## sillenite-type Bi12GeO20, Pb at the Bi position, under the most favorable growth conditions for the defect
r2SCAN with HSE06 band edges results
remark: further charges may be stable
formation energy with Fermi level at valence band top (charge +1): 0.06 eV

## MgCd7O8 (P3m1), interstitial Cd, in the growth that favours it most
r2SCAN with HSE06 band edges results
remark: further charges may be stable
formation energy with Fermi level at valence band top (charge +2): -2.37 eV
formation energy with Fermi level at valence band top (charge +1): -0.99 eV
formation energy with Fermi level at valence band top (charge 0): 0.45 eV

## Te2SeO7 (Pmn21), interstitial Te, in equilibrium with the phases into which the crystal would decompose
r2SCAN+rVV10 with HSE06 band edges results
remark: further charges may be stable
formation energy with Fermi level at valence band top (charge +1): 1.24 eV

## NbLaBa2O6 (C2/m), Y at the Ba position, under the most favorable growth conditions for the defect
r2SCAN with HSE06 band edges results
remark: further charges may be stable
formation energy with Fermi level at valence band top (charge +1): -1.53 eV
formation energy with Fermi level at valence band top (charge 0): 2.61 eV

## WZnO3F2 (Cmcm), W on the Zn site, under the most favorable growth conditions for the defect
r2SCAN with HSE06 band edges results
remark: further charges may be stable
formation energy with Fermi level at valence band top (charge +4): -12.16 eV
formation energy with Fermi level at valence band top (charge +3): -9.18 eV
formation energy with Fermi level at valence band top (charge +2): -5.56 eV
formation energy with Fermi level at valence band top (charge +1): -1.70 eV

## Zn2WO4 (C2/c), Li on Zn's site, in the growth that favours it most
r2SCAN with HSE06 band edges results
formation energy with Fermi level at valence band top (charge +1): -0.10 eV

## bronze-phase TiO2, Si at the Ti position, most favourable growth environment for this defect, position 4i, (x, y, z) = (0.19, 0, 0.78)
r2SCAN with HSE06 band edges results
formation energy with Fermi level at valence band top (charge +1): 0.19 eV
formation energy with Fermi level at valence band top (charge 0): 1.14 eV

## TiBaO3 (Amm2), Nb at the Ti position, under the most favorable growth conditions for the defect
r2SCAN with HSE06 band edges results
remark: further charges may be stable; By its imaginary polar vibration the perfect crystal would distort at 0 K, and these numbers are for the undistorted form
formation energy with Fermi level at valence band top (charge +1): -3.20 eV

## Cr2GaRbO8 (C2/m), native Ga interstitial, atomic chemical potentials pinned by the products of host decomposition
r2SCAN with HSE06 band edges results
formation energy with Fermi level at valence band top (charge +3): -1.79 eV
formation energy with Fermi level at valence band top (charge +2): -0.83 eV

## rhombohedral YOF (R-3m), C at the O position, under the most favorable growth conditions for the defect
r2SCAN with HSE06 band edges results
remark: further charges may be stable
formation energy with Fermi level at valence band top (charge +1): 0.46 eV

## ilmenite-type NbLiO3, vacancy on the Nb sublattice, under the most favorable growth conditions for the defect
r2SCAN with HSE06 band edges results
formation energy with Fermi level at valence band top (charge +3): 1.39 eV
formation energy with Fermi level at valence band top (charge +2): 2.36 eV
formation energy with Fermi level at valence band top (charge 0): 5.50 eV
formation energy with Fermi level at valence band top (charge -1): 8.29 eV
formation energy with Fermi level at valence band top (charge -2): 11.01 eV
formation energy with Fermi level at valence band top (charge -4): 17.39 eV

## orthorhombic VInO4, Mo at the vanadium position, under the most favorable growth conditions for the defect
r2SCAN with HSE06 band edges results
remark: further charges may be stable
formation energy with Fermi level at valence band top (charge +1): -2.79 eV

## ordered Sc0.25Ga0.75N (Cm), native N interstitial, under the most favorable growth conditions for the defect
r2SCAN with HSE06 band edges results
formation energy with Fermi level at valence band top (charge +2): 1.31 eV

## Nb6Mg3O11 (P-3m1), Cl at the O position, Wyckoff position 2d (1/3, 2/3, 0.81), most favorable growth conditions for the defect
r2SCAN with HSE06 band edges results
remark: further charges may be stable
formation energy with Fermi level at valence band top (charge +1): 0.27 eV

## Ga4SiO8 (C2/m), Mn at the Ga position, most favourable growth environment for this defect, position 4i, (x, y, z) = (0.46, 0, 0.28)
r2SCAN with HSE06 band edges results
remark: further charges may be stable
formation energy with Fermi level at valence band top (charge +4): -1.47 eV
formation energy with Fermi level at valence band top (charge +2): -2.04 eV
formation energy with Fermi level at valence band top (charge +1): -0.77 eV
formation energy with Fermi level at valence band top (charge 0): 1.32 eV

## orthorhombic As2O5, W at the As position, 4a site (0.12, 0.65, 0.9), in equilibrium with the host's decomposition products
r2SCAN with HSE06 band edges results
remark: further charges may be stable
formation energy with Fermi level at valence band top (charge +1): -1.91 eV
formation energy with Fermi level at valence band top (charge 0): 1.00 eV